## K4P2S6·4H2O (space group P21/c, No. 14)
r²SCAN results
S rms displacement from equilibrium along a, ⟨u_a²⟩^(1/2), at 298 K: 0.151 Å
r.m.s. amplitude of vibration of sulfur parallel to the b axis at 298 K: 0.148 Å
root mean square atomic displacement (S, ∥ c, 298 K): 0.148 Å

## Cd2GeP4Sn (space group I-4, No. 82)
r²SCAN results
root mean square atomic displacement (Cd, ∥ c, 298 K): 0.118 Å
root mean square atomic displacement (Cd, ⊥ c, 298 K): 0.114 Å
root mean square atomic displacement (Sn, ∥ c, 298 K): 0.090 Å
root mean square atomic displacement (Sn, ⊥ c, 298 K): 0.093 Å
root mean square atomic displacement (Ge, ∥ c, 298 K): 0.086 Å
root mean square atomic displacement (Ge, ⊥ c, 298 K): 0.089 Å

## Nb2O10TiU (space group Fddd, No. 70)
r²SCAN results
Nb rms displacement from equilibrium along a, ⟨u_a²⟩^(1/2), at 298 K: 0.061 Å
r.m.s. amplitude of vibration of niobium parallel to the b axis at 298 K: 0.062 Å
root mean square atomic displacement (Nb, ∥ c, 298 K): 0.087 Å
O rms displacement from equilibrium along a, ⟨u_a²⟩^(1/2), at 298 K: 0.100 Å
r.m.s. amplitude of vibration of oxygen parallel to the b axis at 298 K: 0.102 Å
root mean square atomic displacement (O, ∥ c, 298 K): 0.120 Å

## EuK3O8P2 (space group P21/m, No. 11)
r²SCAN results
K rms displacement from equilibrium along a, ⟨u_a²⟩^(1/2), at 298 K: 0.111 Å
r.m.s. amplitude of vibration of potassium parallel to the b axis at 298 K: 0.129 Å
root mean square atomic displacement (K, ∥ c, 298 K): 0.112 Å
Eu rms displacement from equilibrium along a, ⟨u_a²⟩^(1/2), at 298 K: 0.081 Å
r.m.s. amplitude of vibration of europium parallel to the b axis at 298 K: 0.085 Å
root mean square atomic displacement (Eu, ∥ c, 298 K): 0.076 Å

## CdMgSeTe (space group Cc, No. 9)
r2SCAN+rVV10 results
Mg rms displacement from equilibrium along a, ⟨u_a²⟩^(1/2), at 298 K: 0.135 Å
r.m.s. amplitude of vibration of magnesium parallel to the b axis at 298 K: 0.139 Å
root mean square atomic displacement (Mg, ∥ c, 298 K): 0.132 Å
Cd rms displacement from equilibrium along a, ⟨u_a²⟩^(1/2), at 298 K: 0.145 Å
r.m.s. amplitude of vibration of cadmium parallel to the b axis at 298 K: 0.149 Å
root mean square atomic displacement (Cd, ∥ c, 298 K): 0.146 Å

## AsCaMgPSr (space group Cmc21, No. 36)
r2SCAN+rVV10 results
Mg rms displacement from equilibrium along a, ⟨u_a²⟩^(1/2), at 298 K: 0.087 Å
r.m.s. amplitude of vibration of magnesium parallel to the b axis at 298 K: 0.096 Å
root mean square atomic displacement (Mg, ∥ c, 298 K): 0.107 Å
As rms displacement from equilibrium along a, ⟨u_a²⟩^(1/2), at 298 K: 0.079 Å
r.m.s. amplitude of vibration of arsenic parallel to the b axis at 298 K: 0.089 Å
root mean square atomic displacement (As, ∥ c, 298 K): 0.117 Å

## sulfoapatite Ba10O24P6S
r²SCAN results
root mean square atomic displacement (S, ∥ c, 298 K): 0.123 Å
root mean square atomic displacement (S, ⊥ c, 298 K): 0.098 Å

## nalipoite (Li2NaO4P)
r²SCAN results
P rms displacement from equilibrium along a, ⟨u_a²⟩^(1/2), at 298 K: 0.078 Å
r.m.s. amplitude of vibration of phosphorus parallel to the b axis at 298 K: 0.067 Å
root mean square atomic displacement (P, ∥ c, 298 K): 0.074 Å
O rms displacement from equilibrium along a, ⟨u_a²⟩^(1/2), at 298 K: 0.101 Å
r.m.s. amplitude of vibration of oxygen parallel to the b axis at 298 K: 0.087 Å
root mean square atomic displacement (O, ∥ c, 298 K): 0.097 Å

## LiHoP4O12 (space group C2/c)
r²SCAN results
Li rms displacement from equilibrium along a, ⟨u_a²⟩^(1/2), at 298 K: 0.119 Å
r.m.s. amplitude of vibration of lithium parallel to the b axis at 298 K: 0.102 Å
root mean square atomic displacement (Li, ∥ c, 298 K): 0.116 Å
Ho rms displacement from equilibrium along a, ⟨u_a²⟩^(1/2), at 298 K: 0.074 Å
r.m.s. amplitude of vibration of holmium parallel to the b axis at 298 K: 0.074 Å
root mean square atomic displacement (Ho, ∥ c, 298 K): 0.073 Å

## potassium cobalt formate (KCo(HCO2)3) (space group C2/c, No. 15)
r2SCAN+U results
H rms displacement from equilibrium along a, ⟨u_a²⟩^(1/2), at 298 K: 0.259 Å
r.m.s. amplitude of vibration of hydrogen parallel to the b axis at 298 K: 0.201 Å
root mean square atomic displacement (H, ∥ c, 298 K): 0.245 Å
C rms displacement from equilibrium along a, ⟨u_a²⟩^(1/2), at 298 K: 0.134 Å
r.m.s. amplitude of vibration of carbon parallel to the b axis at 298 K: 0.122 Å
root mean square atomic displacement (C, ∥ c, 298 K): 0.129 Å

## monoclinic sodium hexafluorovanadate(III)
r2SCAN+U results
F rms displacement from equilibrium along a, ⟨u_a²⟩^(1/2), at 298 K: 0.129 Å
r.m.s. amplitude of vibration of fluorine parallel to the b axis at 298 K: 0.125 Å
root mean square atomic displacement (F, ∥ c, 298 K): 0.137 Å

## B12ClCs3H12 (space group R-3m, No. 166)
r²SCAN results
root mean square atomic displacement (Cl, ∥ c, 298 K): 0.185 Å
root mean square atomic displacement (Cl, ⊥ c, 298 K): 0.173 Å

## O3TiV (space group R3c, No. 161)
r2SCAN+U results
root mean square atomic displacement (Ti, ∥ c, 298 K): 0.061 Å
root mean square atomic displacement (Ti, ⊥ c, 298 K): 0.062 Å
root mean square atomic displacement (V, ∥ c, 298 K): 0.061 Å
root mean square atomic displacement (V, ⊥ c, 298 K): 0.061 Å
root mean square atomic displacement (O, ∥ c, 298 K): 0.072 Å
root mean square atomic displacement (O, ⊥ c, 298 K): 0.070 Å

## kanonaite (AlMnO5Si)
r2SCAN+U results
Mn rms displacement from equilibrium along a, ⟨u_a²⟩^(1/2), at 298 K: 0.078 Å
r.m.s. amplitude of vibration of manganese parallel to the b axis at 298 K: 0.063 Å
root mean square atomic displacement (Mn, ∥ c, 298 K): 0.054 Å
Al rms displacement from equilibrium along a, ⟨u_a²⟩^(1/2), at 298 K: 0.061 Å
r.m.s. amplitude of vibration of aluminum parallel to the b axis at 298 K: 0.062 Å
root mean square atomic displacement (Al, ∥ c, 298 K): 0.060 Å

## BiCa2GaO6 (space group P21/c, No. 14)
r²SCAN results
Ga rms displacement from equilibrium along a, ⟨u_a²⟩^(1/2), at 298 K: 0.065 Å
r.m.s. amplitude of vibration of gallium parallel to the b axis at 298 K: 0.063 Å
root mean square atomic displacement (Ga, ∥ c, 298 K): 0.062 Å
O rms displacement from equilibrium along a, ⟨u_a²⟩^(1/2), at 298 K: 0.083 Å
r.m.s. amplitude of vibration of oxygen parallel to the b axis at 298 K: 0.083 Å
root mean square atomic displacement (O, ∥ c, 298 K): 0.085 Å

## titanite-type AlCaFO4Si
r²SCAN results
Si rms displacement from equilibrium along a, ⟨u_a²⟩^(1/2), at 298 K: 0.054 Å
r.m.s. amplitude of vibration of silicon parallel to the b axis at 298 K: 0.053 Å
root mean square atomic displacement (Si, ∥ c, 298 K): 0.061 Å
O rms displacement from equilibrium along a, ⟨u_a²⟩^(1/2), at 298 K: 0.071 Å
r.m.s. amplitude of vibration of oxygen parallel to the b axis at 298 K: 0.069 Å
root mean square atomic displacement (O, ∥ c, 298 K): 0.084 Å

## Ga7Te10 (space group R32, No. 155)
r2SCAN+rVV10 results
root mean square atomic displacement (Ga, ∥ c, 298 K): 0.114 Å
root mean square atomic displacement (Ga, ⊥ c, 298 K): 0.120 Å
root mean square atomic displacement (Te, ∥ c, 298 K): 0.128 Å
root mean square atomic displacement (Te, ⊥ c, 298 K): 0.120 Å

## Gd5O12V2 (space group C2, No. 5)
r2SCAN+U results
O rms displacement from equilibrium along a, ⟨u_a²⟩^(1/2), at 298 K: 0.075 Å
r.m.s. amplitude of vibration of oxygen parallel to the b axis at 298 K: 0.076 Å
root mean square atomic displacement (O, ∥ c, 298 K): 0.079 Å

## Cd4S2SeTe (space group I-42m, No. 121)
r2SCAN+rVV10 results
root mean square atomic displacement (S, ∥ c, 298 K): 0.128 Å
root mean square atomic displacement (S, ⊥ c, 298 K): 0.123 Å

## K2Mn3Te4 (space group Ibam, No. 72)
r2SCAN+rVV10 results
K rms displacement from equilibrium along a, ⟨u_a²⟩^(1/2), at 298 K: 0.175 Å
r.m.s. amplitude of vibration of potassium parallel to the b axis at 298 K: 0.171 Å
root mean square atomic displacement (K, ∥ c, 298 K): 0.192 Å
Mn rms displacement from equilibrium along a, ⟨u_a²⟩^(1/2), at 298 K: 0.133 Å
r.m.s. amplitude of vibration of manganese parallel to the b axis at 298 K: 0.134 Å
root mean square atomic displacement (Mn, ∥ c, 298 K): 0.141 Å

## Zr6N (space group P-31m)
r²SCAN results
root mean square atomic displacement (Zr, ∥ c, 298 K): 0.073 Å
root mean square atomic displacement (Zr, ⊥ c, 298 K): 0.074 Å
root mean square atomic displacement (N, ∥ c, 298 K): 0.074 Å
root mean square atomic displacement (N, ⊥ c, 298 K): 0.074 Å

## AIS (AgInS2) (space group Pna21, No. 33)
r²SCAN results
S rms displacement from equilibrium along a, ⟨u_a²⟩^(1/2), at 298 K: 0.133 Å
r.m.s. amplitude of vibration of sulfur parallel to the b axis at 298 K: 0.126 Å
root mean square atomic displacement (S, ∥ c, 298 K): 0.129 Å

## Ag2CuS4Ta (space group Pmn21, No. 31)
r²SCAN results
Ta rms displacement from equilibrium along a, ⟨u_a²⟩^(1/2), at 298 K: 0.107 Å
r.m.s. amplitude of vibration of tantalum parallel to the b axis at 298 K: 0.108 Å
root mean square atomic displacement (Ta, ∥ c, 298 K): 0.105 Å
S rms displacement from equilibrium along a, ⟨u_a²⟩^(1/2), at 298 K: 0.136 Å
r.m.s. amplitude of vibration of sulfur parallel to the b axis at 298 K: 0.136 Å
root mean square atomic displacement (S, ∥ c, 298 K): 0.128 Å

## Ba6O5F (space group C2/m)
r²SCAN results
F rms displacement from equilibrium along a, ⟨u_a²⟩^(1/2), at 298 K: 0.122 Å
r.m.s. amplitude of vibration of fluorine parallel to the b axis at 298 K: 0.119 Å
root mean square atomic displacement (F, ∥ c, 298 K): 0.122 Å